Calculated properties

transition-state theory with Eckart tunneling on ωB97M-V//ωB97X-D3(BJ) gives the abstraction Al(CH3CH(CH3)O)(CH3)2 + CF3 → Al(CH3CH(CH2)O)(CH3)2 + CHF3 in the gas phase a log10 of the rate constant in cm³ molecule⁻¹ s⁻¹ (100 °C, high-pressure limit) of -18.1, a log10 of the rate constant in cm³ molecule⁻¹ s⁻¹ (200 °C, high-pressure limit) of -17.6, a log10 of the rate constant in cm³ molecule⁻¹ s⁻¹ (300 °C, high-pressure limit) of -17.2 and a log10 of the rate constant in cm³ molecule⁻¹ s⁻¹ (400 °C, high-pressure limit) of -16.9.
RPBE//r2SCAN+rVV10 predicts that the ligand transfer F* + TiCl4 → Cl* + TiFCl3, which hands Cl to a top Ca atom (originally bonded to 7 F) on CaF2(111) (1.52 nm² cell) (remark: r2SCAN+rVV10 missed its lab check on barriers; a higher saddle may lie on the way) has an activation barrier (from the adsorbed state) of 1.03 eV, a transition-state energy (relative to the separated reactants) of 1.17 eV and a reverse barrier (from the adsorbed products) of 1.24 eV.
r2SCAN on HSE06 geometries predicts that a Rh substitutional on Hf in m-hafnia (charge -2, spin 1/2, about C1 symmetry) has a net spin on all the Hf atoms of 0.02 electrons, a net spin on all the O atoms of 0.17 electrons and a net spin on all the Rh atoms of 0.81 electrons.
r2SCAN+rVV10//rev-vdW-DF2 predicts that the reaction Ru(C2H5)Cp(CO)2* → RuCp(CO)2* + C2H5* on Ru(0001) precovered with 7.5 CO per nm² (1.59 nm² cell) (remark: the same calculation in rev-vdW-DF2 missed its lab check on clean surfaces' barriers) has an activation barrier from the adsorbed reactant of 0.44 eV, an energy of the transition state relative to the gas-phase reactant of -2.49 eV and an energy of the transition state less that on the clean surface, both relative to the gas of 0.42 eV.
RPBE//rev-vdW-DF2 predicts that I transfer to the surface (SiH2I2* → SiH2I* + I*) on the Si-terminated TaSi2(10-12) slab with a preadsorbed Br layer of 7.9 atoms nm⁻² (1.53 nm² cell) (remark: the surface itself rearranges; the layer rearranges into a higher form than its reference, and a lower one may exist; an adsorbed state may be short-lived; the layer has a lower arrangement that the search missed; may include a further rebuilding of the surface; only an estimate, as no saddle converged) has a reverse activation barrier from the separately adsorbed products of 1.93 eV.
r2SCAN on HSE06 geometries gives Zn on Hf's site in HfSiO4 [I41/amd] (charge -1, spin 1/2, about Cs symmetry, nucleus: Hf with 8 O at 2.08 to 2.30 Å, 2.16 Å from the atom with the most spin) (remark: this charge is never the stable one; the isotropic part lacks core polarization) an isotropic ¹⁷⁷Hf hyperfine coupling a of -14.2 MHz and an axial ¹⁷⁷Hf hyperfine coupling b (A∥ = a + 2b) of -0.44 MHz.
r2SCAN gives orthorhombic antipolar HfO2 (space group No. 61, Pbca) containing scandium on 6.25% and tungsten on 3.12% of its cation sites (stress-free, one quasi-random Hf29Sc2WO64 cell) (remark: not checked against measurements) a shortest edge of the pseudocubic cell of 4.998 Å, a middle edge of the pseudocubic cell of 5.057 Å and a longest edge of the pseudocubic cell of 5.221 Å.
HSE06 predicts that a complex of a Li substitutional on Mg and a N substitutional on O in cubic MgO (magnesia) [Fm-3m] (charge +3, spin 1/2, about Cs symmetry, nucleus: O with 6 Mg at 2.09 to 2.15 Å, 2.56 Å from the atom with the most spin) has an isotropic ¹⁷O hyperfine coupling a of -1.72 MHz, an axial ¹⁷O hyperfine coupling b (A∥ = a + 2b) of -4.48 MHz, a quadrupole coupling eQVzz/h of ¹⁷O of 0.91 MHz, a field-gradient asymmetry η of 0.67, a net spin on the atom (in its Voronoi cell) of 0.024 electrons and a net p spin on the atom (in its PAW sphere) of 0.020 electrons.
r2SCAN on HSE06 geometries predicts that a complex of a Sn substitutional on Ge and a Si vacancy in zinc blende SiGe (an ordered alloy, charge +1, spin 1/2, about Cs symmetry, nucleus: Si with 4 Ge at 2.39 to 2.40 Å, 2.4 Å from the atom with the most spin, mean of 2 alike) (remark: sensitive to the k-mesh) has a net spin on the atom (in its Voronoi cell) of 0.033 electrons.
r2SCAN gives Sn on Si's site next to interstitial Cu in α-quartz SiO2 [P3221] (in its lowest form at each charge) (remark: the supercell may bias an open shell's anisotropy; not checked against measurements) a slope of the formation energy with tensile biaxial strain in the (001) plane (charge +2, Fermi level at the valence band top) of -86 meV/%, a slope of the formation energy with tensile strain under uniaxial stress along [100] (charge +2, Fermi level at the valence band top, minimum over orientations) of -103 meV/% and a slope of the formation energy with tensile strain under uniaxial stress along [100] (charge +2, Fermi level at the valence band top, maximum over orientations) of 13 meV/%.
r2SCAN+rVV10 predicts that the reaction PH3(g) → PH2* + H* (dissociative adsorption; PH2 goes to the Al atom and H to the N atom) at two bonded surface atoms (bare Al and bare N) on pristine AlN(10-10) (1.23 nm² cell) has a change in the cell's outward dipole (at the transition state, from the surface before the step) of 0.17 e Å and a change in the cell's outward dipole (with the products adsorbed, from the surface before the step) of 0.17 e Å.
HSE06//r2SCAN+rVV10 gives a single Ta adatom on monolayer MoTe2 (remark: the same calculation in r2SCAN+rVV10 missed its lab check on barriers; the adatom is metastable, as it's lower once it enters or rearranges the surface; it may sink or react before it hops; the program warned about an electronic state) a hopping diffusion barrier in the easiest direction of 0.655 eV.
r2SCAN predicts that a free-standing (100) slab, 1.22 nm thick, of cubic AlPt [P2_13] (10 atomic layers, both faces Al/Pt-terminated and cut 0.92 Å above the next Al/Pt layer, with 4.2 F atoms/nm² adsorbed in an ordered layer on the top face, 300 K, current along the more conductive in-plane <100> axis) (remark: not checked against measurements) has a ballistic conductance per width (Fermi level shifted by -0.2 eV) of 5.26 G₀/nm, a ballistic conductance per width (Fermi level shifted by -0.1 eV) of 3.63 G₀/nm, a ballistic conductance per width (Fermi level shifted by +0.1 eV) of 4.39 G₀/nm and a ballistic conductance per width (Fermi level shifted by +0.2 eV) of 4.42 G₀/nm.
optB88-vdW//rev-vdW-DF2 predicts that Ni(Me-amd)2 adsorbed on Ni/Si-terminated NiSi(010) (axes b < a < c) (Me-amd: N,N'-dimethylacetamidinate) (remark: the same calculation in rev-vdW-DF2 missed its lab check; the surface itself rearranges; some starts fell apart, so it may be short-lived) has an adsorption energy (negative if bound) of -4.86 eV and a formation energy (against Ni(s), CH4(g), NH3(g) and H2(g)) of 5.35 eV.
r2SCAN+rVV10 predicts that sphalerite-type Zn0.67Mg0.33O with Hf occupying 4.17% of the cation sublattice and compensating vacancies occupying 4.17% of it (stress-free, one quasi-random Zn28Mg16Hf2O48 cell) (remark: not checked against measurements) has a lattice constant a of 4.540 Å.
PBEsol predicts that the band of the antisymmetric deformation of CH3 bonded to C (2 modes per cell) at the reacting site after the step Ge-H* + Hf(NEtMe)4 → Ge-NEtMe* + HfH(NEtMe)3 on Ge(100)-(2×1), with one H on each dimer atom (1.3 nm² cell) (remark: the product may have lower forms) has a harmonic wavenumber (intensity-weighted mean) of 1419 cm-1.
r2SCAN predicts that a complex of substitutional Sn and a lattice vacancy in cubic C (carbon) [Fd-3m] (in its lowest form at each charge) has a lowest principal value of the elastic dipole (positive if it expands the crystal) (charge -2, Fermi level at the valence band top) of 1.5 eV, a middle principal value of the elastic dipole (positive if it expands the crystal) (charge -2, Fermi level at the valence band top) of 48.0 eV and a highest principal value of the elastic dipole (positive if it expands the crystal) (charge -2, Fermi level at the valence band top) of 48.0 eV.
PBEsol on r2SCAN geometries predicts that La diffusion by exchange with a vacancy in hexagonal Os (osmium) [P6_3/mmc] (on Os's site, paired with a vacancy of Os) (remark: not checked against measurements; may not be converged with the cell's size) has a solute-vacancy binding energy (positive if they attract) of 2.62 eV.
r2SCAN gives an O atom (bonded to 1 In and 2 Ga; 2.93 Å from the defect) at an O vacancy holding one H (charge +1; as H on metal; the missing O was bonded to 1 In, 1 Ga and 1 Zn; nearest metals Ga at 1.7 Å, In at 2.0 Å, Zn at 3.2 Å, Ga at 3.2 Å and In at 3.7 Å) in amorphous In-Ga-Zn oxide (In:Ga:Zn = 3:2:1) (remark: such values missed their lab check; a learned potential made the glass; includes a lasting rearrangement of the glass) a quadrupole coupling C_Q of ¹⁷O of 5.52 MHz and a field-gradient asymmetry η of 0.51.
r2SCAN gives Cl on O's site next to Mg on Cu's site in Cu2O [Pn-3m] (in its lowest form at each charge) (remark: the supercell may bias an open shell's anisotropy; not checked against measurements) a lowest principal value of the elastic dipole (positive if it expands the crystal) (charge -1, Fermi level at the valence band top) of -10.9 eV, a middle principal value of the elastic dipole (positive if it expands the crystal) (charge -1, Fermi level at the valence band top) of -6.4 eV and a highest principal value of the elastic dipole (positive if it expands the crystal) (charge -1, Fermi level at the valence band top) of -4.0 eV.
PBEsol on HSE06 geometries predicts that interstitial H (charge +1; 2.8 Å into the amorphous SiO2 from the SiO2/Hf0.5Zr0.5O2 interface nearest the channel's lower face; nearest its centre are H at 0.0 Å, O at 1.0 Å and O at 1.8 Å) in a stack of Hf0.5Zr0.5O2/SiO2/Si(001) (remark: atoms' shifts narrowly missed their lab check; one small model of the interface) has an initial-state Si 2p binding-energy shift caused by the defect (one atom 3.6 Å from the defect's centre) of 0.20 eV and an initial-state O 1s binding-energy shift caused by the defect (one atom 3.7 Å from the defect's centre) of 0.33 eV.
r2SCAN gives V(Ti)-mediated Mn(Ti) diffusion in tetragonal Ti2CN [I4_1/amd] (an ordered alloy) a Bader charge of Mn (in the lowest state) of 1.39 e, a magnetic moment of Mn (in the lowest state) of 2.58 μB, a relaxation volume (in the lowest state) of -3.6 Å³, a shortest Mn-C distance (in the lowest state) of 1.98 Å and a shortest Mn-N distance (in the lowest state) of 2.10 Å.
r2SCAN gives a complex of an As substitutional on Si and a Cl substitutional on C in 4H-silicon carbide [P6_3mc] (4H polytype, charge +2, on the Si site with 4 C at 1.89 to 1.90 Å and the C site with 4 Si at 1.89 Å, atom: Cl with 3 Si at 2.23 to 2.28 Å and 1 As at 2.76 Å, part of the defect) a Bader charge of Cl (ground state) of -0.89 e.
ωB97M-V//r2SCAN+rVV10 gives the reaction O-H* + InCl3 → O-InCl2* + HCl (first ligand exchange) on hydroxylated bixbyite In2O3(111) (3.4 bridging OH nm⁻²) (1.78 nm² cell) (remark: not checked against measurements) an adsorption energy before reaction (negative if bound) of -2.74 eV, a reaction energy (from the separated reactants to the separated products) of -0.49 eV, a reaction energy (from the separated reactants to the separated products, at the best site found) of -0.75 eV, a reaction energy (from the separated reactants to the adsorbed products, before desorption) of -0.90 eV and a desorption energy of the gaseous product of 0.42 eV.